Simulation summary

| Compound | Space group | Case | Functional | Remark | ΔE vs. ferromagnetic start [meV per Cr atom] |
|---|---|---|---|---|---|
| LiCr3O8 | Pnnm | no spin | revTPSS | doubtful: it includes the strain energy of another functional's geometry | 373.9 |